Simulation summary

## α-cristobalite SiO2(101) with 4.9 Cl per nm², bis(ethylbenzene)molybdenum adsorbed, 1.63 nm² cell
transition-state theory on r2SCAN+rVV10 results
remark: not checked against measurements
Arrhenius activation energy Ea,des for desorption of the intact molecule, T = 250 °C: 0.53 eV
log10 of the pre-exponential factor for molecular desorption in s⁻¹ at 250 °C: 18.0
log10(k_des/s⁻¹) for molecular desorption at 150 °C: 11.7
log10(k_des/s⁻¹) for molecular desorption at 250 °C: 12.9

## bare amorphous HfO2 substrate, bis(ethylcyclopentadienyl)ruthenium adsorbed, 1.19 nm² periodic slab model
transition-state theory on rev-vdW-DF2//r2SCAN+rVV10 results
remark: this method missed its lab check on desorption; crowded by its periodic images; one patch of a glass that a learned potential made
Arrhenius activation energy Ea,des for desorption of the intact molecule, T = 250 °C: 1.13 eV
log10(k_des/s⁻¹) for molecular desorption at 150 °C: 4.1
log10(k_des/s⁻¹) for molecular desorption at 250 °C: 6.7
log10(k_des/s⁻¹) for molecular desorption at 350 °C: 8.4
log10(k_des/s⁻¹) for molecular desorption at 450 °C: 9.6